DFT results

Compound, Space group, Case, Method, Remark, Result
NiSi2, Fm-3m, "dissolved Bi, rich limits set by the pure elements or spontaneous vacancies, ignoring other compounds", PBEsol on r2SCAN geometries, the same calculation in r2SCAN missed its lab check; this route is in doubt, "activation energy for Si-vacancy-mediated diffusion at equilibrium under Ni-rich conditions, referenced to the most stable site 0.62 eV; equilibrium E_a for Si-vacancy-assisted diffusion from the ground-state site, Si-rich 1.30 eV"
moly disilicide, I4/mmm, "Cd solute, chemical potentials bounded by the elemental phases or spontaneous vacancy formation, competing compounds not considered", r²SCAN, this method missed its lab check; may not be converged with the cell's size; this route is in doubt, "activation energy for Si-vacancy-mediated diffusion at equilibrium under Mo-rich conditions, referenced to the most stable site 2.64 eV; equilibrium E_a for Si-vacancy-assisted diffusion from the ground-state site, Si-rich 3.34 eV"